Calculated properties

With PBEsol, we obtain for hexagonal MnAl5 intermetallic [P-62m] (+1.5% biaxial strain in the (0001) plane, other dimensions held) (remark: without LO-TO splitting) a highest Γ-point phonon frequency of 405 cm⁻¹.
With PBEsol, we obtain for Na3LiSr2O4 [Cm] (remark: without LO-TO splitting) a highest Γ-point phonon frequency of 465 cm⁻¹.
Calculations on tetragonal barium calcium molybdenum oxide BaCaMo2O8 [I-4] with PBEsol yield a volume of 14.6 Å^3/atom.
With r2SCAN, we obtain for Rb2TaMnF6 [Fm-3m] (remark: doubtful: a reported test of magnetic order or of stability may not show what is said of it) a magnetic moment per atom of 0.20 μB per atom.
With r2SCAN+SOC, we obtain for tetragonal tungsten vanadium silicide W2VSi2 [P4/mbm] a volume of 13.9 Å^3/atom.
With LDA, we obtain for orthorhombic MoSiB4 [Immm] (on the lattice of MoAlB4) an electronic DOS in a window of about ±0.2 eV centered on the Fermi energy of 0.260 states/eV per atom.
Calculations on monoclinic Sn5GeSiC [Pm] with PET-OMAD-S (machine-learned potential) yield an E_form of 0.36 eV/atom.
With PBEsol, we obtain for In2Ga2AsP3 [R3m] an E_form of -0.14 eV/atom.